DFT results

Calculations on substrate-free 1L 2H-MoS₂ with one Ta adatom with r²SCAN+rVV10 (remark: the same atoms are lower as another defect; not checked against measurements) yield a binding energy of the free neutral atom to the sheet (positive if bound) of 3.40 eV.

Calculations on Ni_ads on the Se surface of free-standing monolayer 2H-MoSSe (Janus) with HSE06 hybrid DFT (remark: not checked against measurements) yield a binding energy of the free neutral atom to the sheet (positive if bound) of 1.43 eV.